Within DFT-r2SCAN, the (100) spinel CaY2S4 surface (remark: may be polar) is found to have a γ_surf of 0.80 J m⁻².
Within r2SCAN+rVV10, the (100) Gd2IrTe surface in Pnma is found to have a γ_surf of 0.67 J m⁻².
the (102) CoScO3 perovskite surface (no spin) was studied in DFT-r2SCAN, where its γ_surf equals 2.07 J m⁻².
Within r2SCAN+rVV10, the (120) ordered In0.5Al0.5N surface in Pna2_1 is found to have a γ_surf of 2.08 J m⁻².
The (010) surface of LiAgCdAl2S5 in C222 was studied in r2SCAN+rVV10 (remark: may be polar), where its γ_surf equals 1.28 J m⁻².
the (211) Hg2Ta2O7 pyrochlore surface was studied in DFT-r2SCAN, where its γ_surf equals 1.12 J m⁻².
the (0001) Mg8Hg4Ti8O11 surface in R-3m was studied in DFT-r2SCAN, where its γ_surf equals 0.26 J m⁻².
the (10-11) aluminum tantalate surface in P3_121 was studied in DFT-r2SCAN, where its γ_surf equals 1.04 J m⁻².
Within DFT-r2SCAN, the (100) TeSeO4 surface in Pmc2_1 is found to have a γ_surf of 0.26 J m⁻².
the (001) KCu2Si2 surface in I4/mmm was studied in DFT-r2SCAN, where its γ_surf equals 0.54 J m⁻².
Within DFT-r2SCAN, the (001) surface of Sr19SiO20 in P21 is found to have a γ_surf of 0.55 J m⁻².
the (111) Ba2Ti3O8 surface in Cmmm was studied in DFT-r2SCAN, where its γ_surf equals 0.81 J m⁻².
Within r2SCAN+rVV10, the (010) CdZn2Sn3N6 surface in Pc is found to have a γ_surf of 1.76 J m⁻².
the (100) lead hafnate surface in Pbam was studied in DFT-r2SCAN, where its γ_surf equals 1.07 J m⁻².
the (0001) Y2Mg2Si2Te surface in P6_3/mmc was studied in r2SCAN+rVV10, where its γ_surf equals 0.87 J m⁻².
Within DFT-r2SCAN, the (100) Ba2AcSF5 surface in P4/nmm is found to have a γ_surf of 0.57 J m⁻².
the (01-15) LuHf2N2 surface in R-3m was studied in DFT-r2SCAN, where its γ_surf equals 1.56 J m⁻².
The (11-1) surface of KTlAl2As4S10 in P1 was studied in DFT-r2SCAN (remark: perhaps lowered by a distortion), where its γ_surf equals 0.39 J m⁻².
the (001) Hf2IrN2 surface in I4/mmm was studied in DFT-r2SCAN, where its γ_surf equals 1.62 J m⁻².
the (10-11) MgNi3Cu2 surface in R3m was studied in DFT-r2SCAN, where its γ_surf equals 1.75 J m⁻².
Within DFT-r2SCAN, the (01-12) Ca3PtO6 surface in R-3 is found to have a γ_surf of 1.01 J m⁻².
The (010) surface of Zn2OH(OH) in Cmc21 was studied in DFT-r2SCAN, where its γ_surf equals 0.21 J m⁻².
The (110) surface of Cs2SrCaBr6 in P21/c was studied in DFT-r2SCAN, where its γ_surf equals 0.21 J m⁻².
the (11-20) Ba3Sn2Te6 surface in R-3c was studied in DFT-r2SCAN, where its γ_surf equals 0.25 J m⁻².
Within DFT-r2SCAN, the (11-2) Pd7Te3 surface in C2/m is found to have a γ_surf of 0.35 J m⁻².
Within DFT-r2SCAN, the (11-1) indium antimonate surface in P2/c is found to have a γ_surf of 1.14 J m⁻².
Within DFT-r2SCAN, the (20-1) ordered Cs0.5K0.5SrMg4Al3SiN8 surface in P2/m is found to have a γ_surf of 1.30 J m⁻².
The (114) surface of Ca4Sn3Te7 in I4/mmm was studied in r2SCAN+rVV10 (remark: perhaps lowered by a distortion), where its γ_surf equals 0.44 J m⁻².
the (11-23) LiIrPt3Zn3 surface in R-3m was studied in DFT-r2SCAN, where its γ_surf equals 1.87 J m⁻².
the (10-10) Zr2MoC3 surface in P6_3/mmc was studied in DFT-r2SCAN, where its γ_surf equals 2.54 J m⁻².
Within DFT-r2SCAN, the (011) W4Te11SeO48 surface in P-1 (remark: may be polar) is found to have a γ_surf of 1.32 J m⁻².
Within DFT-r2SCAN, the (110) Ca7Ta16TeO48 surface in I-42m (remark: may be polar) is found to have a γ_surf of 1.30 J m⁻².